Crystal, Symmetry, System, Functional, Remark, Result
Mg4Ca3, P63/m, -, MEAM (force field), -, elastic stiffness constant C44 6.02 GPa; Poisson's ratio ν_H in the Hill approximation 0.407
TaTi2Sb, P42/mmc, "neutral Ta-on-Sb antisite defect (Ta_Sb), vs. pure elements, 32 atoms/cell", r2SCAN, -, formation energy 0.7 eV
LaB8, P6/mmm, -, PBEsol, -, average DOS within approximately ±0.4 eV of the Fermi level 0.398 states/eV per atom; highest Γ-point phonon frequency of the simulation cell 846.5 cm^-1
YSeF (10-10) surface, P63/mmc, slab thickness = 3.5 Å, HSE06, -, surface energy 0.6 J/m2
FrRbO4, C2/m, "(010) surface, 6.4 Å film", HSEsol, doubtful: it includes the strain energy of another functional's geometry, surface energy 0.1 J/m2
MoVNb2, Fm-3m, "neutral Nb-on-Mo antisite defect (Nb_Mo), vs. pure elements, 32 atoms/cell", r2SCAN, -, formation energy 0.4 eV
CoAgF4, Cmmm, -, r²SCAN+rVV10, not the ground state, largest local magnetic moment (spin contribution) 3.105 μ_B
BiCuSr (11-20) surface, P63/mmc, slab thickness = 9.2 Å, HSE06, doubtful: it includes the strain energy of another functional's geometry, surface energy 0.7 J/m2